Within dielectric-dependent r2SCAN hybrid on r2SCAN geometries, Cu_Si at the C-core 90° Shockley partial in the basal plane of silicon carbide (SiC) (space group No. 186) (4H polytype, Burgers vector 1/3⟨1-100⟩, line along ⟨11-20⟩, glide plane (0001), core structure: glide set, with the double-period reconstruction, one defect per 12.3 Å of line) (remark: the same calculation in r2SCAN missed its lab check in Si) is found to have a defect–dislocation binding energy for q = -1, positive for attraction of 1.59 eV. Interstitial N at the 90° Shockley partial in Si (space group Fd-3m) (Burgers vector 1/6⟨112⟩, line along ⟨110⟩, glide plane (111), core structure: glide set, with the double-period reconstruction, one defect per 15.4 Å of line) was studied in HSE06 on r2SCAN geometries (remark: the same calculation in r2SCAN missed its lab check), where its dislocation binding energy for a Fermi level 0.09 eV above the valence band maximum, positive if attractive equals 1.70 eV and its dislocation binding energy for a Fermi level 0.97 eV above the valence band maximum, positive if attractive equals 1.63 eV. Within HSE06 on r2SCAN geometries, Fe on Ga's site at the As core of the 30° Shockley partial in GaAs (space group F-43m) (Burgers vector 1/6⟨112⟩, line along ⟨110⟩, glide plane (111), core structure: glide set, with its core atoms paired along the line, one defect per 16.0 Å of line) (remark: the same calculation in r2SCAN missed its lab check in Si; includes the potential of a charged line, which depends on the cell) is found to have a dislocation binding energy for a Fermi level 0.12 eV above the valence band maximum, positive if attractive of 0.34 eV and a dislocation binding energy for a Fermi level 0.93 eV above the valence band maximum, positive if attractive of 0.54 eV.